rev-vdW-DF2//r2SCAN+rVV10 gives the reaction [CH3O3S]* + HfCl4 → Cl* + [CH3O3S]HfCl3* at a full inhibitor layer of methanesulfonic acid (bound by MeSO3H → CH3SO3* + ½ H2; 5.7 per nm²) on bare Ru(0001) slab (1.57 nm² cell) (remark: not checked against measurements) a reaction energy from the separated reactants to the adsorbed products of -0.86 eV.